- Ga2Al2N3Sb in No. 6, on the lattice of Ga2Al2N3As: DFT (PBEsol) density of states within about 0.2 eV of the Fermi level 0.131 states/eV per atom
- W2S3Se, ultrathin sheet: DFT-LDA computed smallest direct gap 1.735 eV
- V3S4 (trivanadium tetrasulfide) in No. 12, spins ferromagnetic: DFT (PBEsol) computed band gap 0.00 eV
- HgZnTe2 in No. 115: PET-OMat-S+D3(BJ) (machine-learned potential) (remark: without LO-TO splitting) highest zone-center phonon frequency 174 cm⁻¹
- Ca2AuAg in No. 225: DFT-LDA (remark: without LO-TO splitting) highest zone-center phonon frequency 213 cm⁻¹
- Ru3NiGeSi3 in No. 6: PET-OMat-S (machine-learned potential) formation energy -0.46 eV per atom
- SrAl2HfO6 in No. 123, at 6 GPa: r2SCAN meta-GGA hole mass (harmonic mean over directions) 0.855 m_e
- KBiSn2O6 in Amm2, -1% uniaxial strain along [010]: SevenNet-0+D3(BJ) (machine-learned potential) energy relative to the unstrained cell 0.773 meV/atom, uniaxial stress, positive in tension -1.789 GPa